Simulation summary

* cubic Y$_{4}$MnGa$_{12}$ [No. 229]: r2SCAN formation energy per atom -0.57 eV per atom
* tetragonal K$_{3}$GeF$_{7}$ [No. 127]: r2SCAN shortest Ge–F distance 1.80 Å, shortest K–F distance 2.62 Å
* rhombohedral BaCd(CO$_{3}$)$_{2}$ [No. 148]: r2SCAN electron band mass 0.85 m₀
* PdRuF6 [R-3]: r2SCAN shifted to the HSE06 gap computed absorption onset relative to the band gap 0.06 eV, threshold energy for direct absorption of 10 per micrometer 2.82 eV, α$_{direct}$ at λ = 589 nm 0.00 per μm, η$_{max}$ of an ideal 0.5 μm thick solar cell (direct transitions only) 14.3 %
* tetragonal La$_{2}$Rh$_{4}$InSn$_{3}$ [No. 115]: r2SCAN ⟨V$_{Bader}$⟩(La) 22.6 Å3, ⟨V$_{Bader}$⟩(Rh) 22.6 Å3, ⟨V$_{Bader}$⟩(In) 19.6 Å3, ⟨V$_{Bader}$⟩(Sn) 21.1 Å3
* monoclinic KVP$_{4}$O$_{12}$ [No. 12]: r2SCAN+U avg. Bader charge (K) 0.91 e, avg. Bader charge (V) 2.08 e, avg. Bader charge (P) 3.88 e, avg. Bader charge (O) -1.54 e
* orthorhombic ordered ScIn$_{0.5}$Al$_{2.5}$ [No. 38]: r2SCAN unscreened intraband plasma energy 4.82 eV, minimum principal-axis bare plasma energy ħω_p,min 4.60 eV, lowest bulk plasmon energy 14.51 eV, plasmonic quality factor −ε$_{1}$/ε$_{2}$ at 633 nm 0.08, solar absorptivity of the opaque material 38 %, daylight transmittance of a 10 nm film 16 %
* triclinic C$_{10}$H$_{14}$F$_{6}$N$_{2}$O$_{4}$V$_{2}$ [No. 2]: r2SCAN+rVV10 site-resolved magnetic moment (V) 0.72 μ_B